Computed values

## Y₄NbN₅ [I4, no. 79], (100) surface plane, 11.2 Å thin film
HSE12s+SOC results
remark: doubtful: it includes the strain energy of another functional's geometry
specific surface energy: 1.62 J m-2

## SrAu₂ZnSn [I4̄m2, no. 119]
DFT (PBEsol) results
lowest zone-center optical phonon frequency (negative if imaginary): 45.41 cm⁻¹

## CaPd₂Sb [Pnma, no. 62], (001) surface plane, 9.1 Å thin film
DFT-LDA results
remark: doubtful: it includes the strain energy of another functional's geometry
specific surface energy: 1.21 J m-2

## Ba₂SrAu₆ [P6/mmm, no. 191]
DFT (PBEsol) results
bulk elastic modulus: 55 GPa

## MnRu₄Ge₃ [I4/mmm, no. 139], Sb-on-Ge substitution (SbGe) (14-fold site), 1 out of 12
DFT (r2SCAN) results
DOS within ~0.4 eV of EF: 0.431 states/eV per atom
cell spin magnetic moment: 0.050 μB
largest local spin magnetic moment μ_spin: 3.595 μB

## Ta₂V₃W [R3̄m, no. 166], neutral vanadium vacancy defect (Va_V), 24-atom cell, μi = μi(pure element)
DFT (r2SCAN) results
ΔEf: 3.68 eV

## In₂Al₂PSb₃ [P4̄m2, no. 115], neutral P vacancy defect (VP), 32-atom cell, μi = μi(pure element)
DFT (PBEsol) results
ΔEf: 2.15 eV

## Ga7Te10 [R32], Ni substituting for Ga (site 1 of 3), 1 in 14
hybrid DFT (HSE06) results
energy of substitution: 2.05 eV